According to r²SCAN, Pd2PtTi2 [Cmcm, No. 63] has a magnitude of the Pd quadrupole coupling constant of 96.8 MHz and a highest Pd NQR frequency of 29.0 MHz.

At the r²SCAN level, B4CDy2 [Immm, No. 71] shows a DOS(E_F) of 0.22 per eV per atom.

At the r²SCAN level, Ga8IrY2 [P4/mmm, No. 123] shows an elastic constant C11 of 168 GPa, an elastic constant C12 of 38.5 GPa, an elastic constant C13 of 54.9 GPa, an elastic constant C33 of 160 GPa, an elastic constant C44 of 47.7 GPa and an elastic constant C66 of 33.6 GPa.

At the r²SCAN level, Y2CoAl3 [P63/mmc] shows an electric field gradient V_zz at Y of 3.76 ×10²¹ V/m², an EFG asymmetry parameter η at the Y site of 0.18, an electric field gradient V_zz at Co of 2.71 ×10²¹ V/m², an EFG asymmetry parameter η at the Co site of 0.93, a magnitude of the Co quadrupole coupling constant of 27.6 MHz and a highest Co NQR frequency of 5.36 MHz.

At the r²SCAN level, CrCuPt2 [I4/mmm, No. 139] shows a bulk resistivity times mean free path along the axis where the product is largest of 43.6 ×10⁻¹⁶ Ω m².

At the r²SCAN level, Ta5Ga4 [P63/mcm] shows a DOS(E_F) of 0.28 per eV per atom.

According to r²SCAN+U, Ce4CIBr4 [C2/m] has a formation energy from the elements of -1.6 eV/atom.

At the r²SCAN shifted to the HSE06 gap level, BiLi4S8Sc3 [R-3m, No. 166] shows an ordinary refractive index at 589 nm of 2.84 and a c-axis refractive index at 589 nm of 2.59.

At the r²SCAN level, GdMg [P4/mmm, No. 123] shows a formation energy from the elements of -0.1 eV/atom.

According to r²SCAN, MoNiRu [P21/m] has a CIELAB lightness L* of 84, an a* coordinate in CIELAB color space of 1, a b* coordinate in CIELAB colour space of -1 and a CIE 1976 a,b chroma of 2.

According to r²SCAN+U shifted to the HSE06 gap, ZnNi3O7 [R-3] has a computed absorption onset energy minus bandgap of 0.03 eV, a threshold energy for direct absorption of 10 per micrometer of 2.88 eV, an absorption coefficient at 589 nm from direct transitions of 0.00 per μm and an ideal solar cell efficiency for a 0.5 μm thick absorber with direct absorption only of 8.4 %.

At the r²SCAN level, DyO8P2Tb [I-4m2, No. 119] shows a V/N of 12 Å³/atom.

At the r²SCAN level, AlMgSr [C2/m, No. 12] shows an average net Bader charge per Sr atom of 1.27 e, an average net Bader charge per Mg atom of 0.70 e and an average net Bader charge per Al atom of -1.97 e.

At the r²SCAN+rVV10 level, BiIn3Se [P21/m, No. 11] shows a shear modulus μ of 15.6 GPa, a Young's modulus E of 39.5 GPa, a Poisson's ratio of 0.27, a volumetric mass density of 7.01 g/cm3, a bulk modulus −V(∂P/∂V) of 27.5 GPa and a Ranganathan–Ostoja-Starzewski anisotropy index of 0.62.

At the r²SCAN level, Mg5Rh6Sn [Cmmm] shows a reflectance at 450 nm of 51 %, a reflectance at 550 nm of 53 %, a reflectance at 633 nm of 57 % and a reflectance at 650 nm of 57 %.

According to HSE, CoLi3MnO6 [C2, No. 5] has a computed band gap E_g of 1.8 eV.